| crystal | symmetry | system | theory | result |
|---|---|---|---|---|
| monoclinic Ti₃GaNdPb₂SrO₁₂ | P2₁, No. 4 | - | r2SCAN | theoretical density 7.25 g/cm3; energy above the convex hull of competing phases 20 meV/atom |
| BeSi4O9 | C2 | - | derived from a search for surface states (r2SCAN) | semilocal Eg(surface)/Eg(bulk) 98 % |
| monoclinic CuY₂LiSe₄ | P2₁/c, No. 14 | - | an optimally tuned hybrid (PBE-based) | tuned percentage of short-range HF exchange 40.0 %; quadratic spread of the Wannier function used to tune the functional 2.46 Å² |
| trigonal ZrCrMnO₇ | P3̄, No. 147 | - | r2SCAN+U+rVV10 | V/N 12.3 Å³/atom |
| NH4CdCl3-type strontium hafnium selenide | - | - | r2SCAN+rVV10 | ΔHf -1.86 eV per atom |
| iridarsenite (IrAs2) | P21/c | (100) surface | r2SCAN | IP 5.29 eV |
| Y2BiSbO7 | C2221 | - | r2SCAN | magnetic moment 0.00 μB/atom |
| orthorhombic YCa₂LiSeS₃ | Pnma, No. 62 | - | r2SCAN | magnetic moment 0.00 μB/atom |